Task: estimate the HSE06 hybrid DFT result for a boron-for-zinc substitution in ZnTe (space group F$\bar{4}$3m, No. 216).
Answer: distance from the B atom to its nearest neighbour, Te (charge +1) 2.34 Å, displacement of the B atom from the lattice site (charge +1) 0.02 Å, distance from the B atom to its nearest neighbour, Zn (charge -1) 2.05 Å and displacement of the B atom from the lattice site (charge -1) 1.30 Å